Simulation summary

crystal; space group; system; functional; remark; electron work function [eV]; measured
Ag2NiSn; P4/nmm; (100) surface, 4.2 Å film; PBE; -; 4.3; -
FeNi₃(100) surface; No. 59; 4.0 Å thick; PBEsol; -; 5.1; -
Mo₂P₂O(0001) surface; No. 166; 6.2 Å thick; PBE; -; 4.8; -
TiHfGe₂Si₂(110) surface; No. 22; 6.5 Å thick; PBE; -; 4.5; -
VSc₂(11-20) surface; No. 187; 9.4 Å thick; PBE; -; 3.0; -
NbTaAsP(100) surface; No. 44; 10.1 Å thick; PW91; -; 4.7; -
CrCuS₂(11-20) surface; No. 160; 5.2 Å thick; PBE; -; 4.9; -
FeB4; -; (010) film, about 8 Å thick, with Ga for the outermost B; PBE; -; 4.5; -
hcp Co(0001) surface; No. 194; 11.9 Å thick; PBEsol; -; 5.1; work function 5.2 eV (single crystal, (0001) face, angle-resolved photoemission)
MoNbS₄; No. 8; ultrathin sheet, 2L; r2SCAN+rVV10; -; 6.2; -
Bi2Te3-type In₂Te₃; -; ultrathin sheet, 2L; r2SCAN+D3(BJ); -; 5.4; -
CoVSi(100) surface; No. 62; 11.9 Å thick; PBE; -; 4.8; -
rock salt BiLu(001) surface; No. 225; 12.3 Å thick; PBEsol; -; 4.1; -
NiFeMn(11-20) surface; No. 156; 4.9 Å thick; r2SCAN; doubtful; 4.5; -
beta-Sn₃N₄(0001) surface; -; 8.7 Å thick; PBE+D3; -; 5.7; -
CrTi₂N₃(010) surface; No. 71; 4.2 Å thick; PBEsol; -; 3.4; -